Calculated properties

| Compound | Space group | Method | Remark | Magnetic moment [μB/atom] |
|---|---|---|---|---|
| AgTaO3 | R-3c, No. 167 | r2SCAN meta-GGA | - | 0.00 |
| NaSr4As2Te | I4/mcm | DFT (PBE) | - | 0.12 |
| CdI2-type SiS2 | - | r2SCAN+rVV10 | - | 0.00 |
| CoFeO3 | R3c, No. 161 | r2SCAN meta-GGA | - | 0.00 |
| BaCa3Se4 | P63/mmc | DFT (PBE) | - | 0.00 |
| KU2O6 | Fm-3m, No. 225 | r2SCAN+U | the magnetic order is undecided | 0.11 |
| AuPO3 | R32, No. 155 | DFT (PBE) | - | 0.00 |
| PaCoGe | F-43m, No. 216 | r2SCAN meta-GGA | - | 0.00 |
| Tl2RaO4 | Fd-3m, No. 227 | r2SCAN meta-GGA | - | 0.00 |
| FrTaCl6 | F-43m, No. 216 | HSEsol | - | 0.00 |
| MnCrWO6 | Pc | r2SCAN+U | - | 0.00 |
| Li8Pd9Pb3 | R-3m, No. 166 | r2SCAN meta-GGA | - | 0.00 |
| TiV2O7 | P21/m | r2SCAN+rVV10 | - | 0.00 |
| SrHgTe2 | R-3m, No. 166 | r2SCAN+rVV10 | - | 0.00 |
| BiAuOSe | Cmme, No. 67 | HSE06+D3 | - | 0.00 |
| BaSrP2Se6 | P21 | r2SCAN+rVV10 | - | 0.00 |
| K2MoTcO6 | Fm-3m | r2SCAN+U | - | 0.00 |
| TcO(SO4) | C2/c, No. 15 | r2SCAN meta-GGA | - | 0.00 |
| CaCo2B2 | I4/mmm, No. 139 | DFT (PBE) | - | 0.00 |
| Rh8Zn | I4/mmm | r2SCAN meta-GGA | - | 0.40 |
| Ba2Eu2Sb2O | I4/mmm | r2SCAN+rVV10 | the magnetic order is undecided | 2.00 |
| ScRhGa5 | P4/mmm, No. 123 | r2SCAN meta-GGA | - | 0.00 |
| Pu2C3-type Ce2C3 | - | DFT (PBE) | - | 0.00 |
| Li2V3O7 | P1, No. 1 | r2SCAN meta-GGA | - | 0.00 |